Calculated properties

Q: What does GGA-PBE give for the (100) NiCoFe surface (I4mm, tetragonal) (3.7 Å film)?
A: The surface energy γ is 2.3 J/m2.

Task: estimate the MACE-MPA-0 (machine-learned potential) result for the (001) B1 indium monophosphide surface (10.9 Å film).
Answer: surface energy γ 0.2 J/m2
When InP (F-43m) is measured, the surface energy is 0.86 J/m² ((110) face, fracture surface energy).

Task: estimate the GGA-PBE result for the (010) orthorhombic dinickel silicide surface (5.6 Å film) (remark: doubtful: it includes the strain energy of another functional's geometry).
Answer: surface energy γ 1.9 J/m2

Task: estimate the GGA-PBE result for the (001) Nb₃N₅ surface (Cmcm, orthorhombic) (10.3 Å film).
Answer: surface energy γ 1.3 J/m2